{"formula": "decomposition of surface-bound SiIN(CH3)2 to surface-bound N(CH3)2 and SiI on silicon-terminated tetragonal MoSi2(112)", "xc": "harmonic transition-state theory on optB88-vdW//rev-vdW-DF2", "remark": "the same calculation in rev-vdW-DF2 missed its lab check on barriers", "log10 of the rate constant of the forward reaction in s⁻¹ at 200 °C": 11.2, "log10 of the rate constant of the forward reaction in s⁻¹ at 300 °C": 11.5, "log10 of the rate constant of the forward reaction in s⁻¹ at 400 °C": 11.8}
{"formula": "Mo(110), with half a layer of O in threefold hollows (2×1)", "case": "C atom (bonded to 3 H and N; one of 2 alike) of intact adsorbed HNMe2, coverage 0.89 per nm²", "xc": "r²SCAN+rVV10", "C–H bond length [Å]": 1.09, "C–N bond length [Å]": 1.48, "height h above the top non-H atom of the adsorbate-free slab [Å]": 2.1}
{"formula": "α-cristobalite SiO2(101) with 4.9 single silanols per nm²", "case": "C atom (in C2H6ClSi; bonded to 3 H and Si; one of 2 alike) of the adsorbed product of the step O-H* + SiMe3Cl → O-SiMe2Cl* + CH4, coverage 0.61 per nm²", "xc": "HSE06 ΔSCF on r²SCAN+rVV10 geometries", "remark": "not checked against measurements; the product may have lower forms", "core-level shift (CLS) of C 1s relative to the C atom with 3 H and one Si as nearest neighbors in the free Me3SiCl molecule [eV]": -0.11}
{"formula": "isolated system of one neutral neon atom and one neutral germanium atom", "case": "most stable electronic state found, E = 0 for the dissociated atoms", "xc": "scalar-relativistic Hartree-Fock", "remark": "not checked against measurements", "interaction potential at an internuclear distance of 0.45 Å [eV]": 878.4, "interaction potential at an internuclear distance of 0.5 Å [eV]": 646.5, "interaction potential at an internuclear distance of 0.6 Å [eV]": 374.5, "interaction potential at an internuclear distance of 0.7 Å [eV]": 231.3, "interaction potential at an internuclear distance of 0.8 Å [eV]": 140.0, "interaction potential at an internuclear distance of 0.9 Å [eV]": 83.32}
{"formula": "dissociative electron capture by gaseous GeF(OH) to give Ge(OH) + F⁻", "xc": "B2GP-PLYP-D3(BJ)//ωB97X-D3(BJ)", "remark": "not checked against measurements", "thermodynamic threshold energy at 0 K [eV]": 2.30}
{"formula": "NiAl", "sg": "Pm-3m", "case": "Ag migration by the vacancy mechanism, on Al's site, paired with a vacancy of Al", "xc": "DFT-r2SCAN", "remark": "not checked against measurements; activation energies built on it missed their lab check", "activation energy for migration in three dimensions [eV]": 2.31, "highest saddle-point energy for solute jumps, relative to the most stable solute–vacancy pair [eV]": 2.31}
{"formula": "amorphous multicomponent oxide with In, Ga and Zn cations in a mole ratio of 2:1:3", "case": "Ga atom (bonded to 4 O; 3.68 Å from the defect) at interstitial H (charge -1; as a hydroxyl; nearest metals Zn at 2.4 Å, Zn at 2.6 Å, In at 2.7 Å, In at 2.7 Å and Zn at 2.8 Å)", "xc": "LAK on r²SCAN geometries", "remark": "such values missed their lab check; a learned potential made the glass; it may ionize in a larger cell; metals trap two of the electrons, and in HSE06 such forms are almost never as stable as charge +1; includes a lasting rearrangement of the glass", "nuclear quadrupole coupling constant C_Q of ⁷¹Ga [MHz]": 20.6}
{"formula": "gas-phase dissociative electron attachment e⁻ + SiH3(StBu) → SiH2(StBu) + H⁻", "xc": "r²SCAN-D4//ωB97X-D3(BJ)", "remark": "not checked against measurements", "thermodynamic threshold energy at 0 K [eV]": 2.89}